First-principles data

[r2SCAN+rVV10] clean GaAs(111)B-(2×2) surface, neutral Sn atom on Ga's site, 1.66 nm² surface cell (remark: this method missed its lab check): E_seg (layer 6 → layer 2), negative if favorable = -0.48 eV, energy of the atom in the fourth layer relative to the sixth layer = -0.10 eV
[HSE06-D3(BJ)//r2SCAN+rVV10] chlorine-covered germanium (110) surface, neutral S atom on Ge's site, 1.36 nm² surface cell (remark: r2SCAN+rVV10 missed its lab check; includes a rearrangement of the surface; includes the strain of a crowded layer): E_seg (layer 6 → layer 2), negative if favorable = -1.12 eV, energy of the atom in the fourth layer relative to the sixth layer = -0.32 eV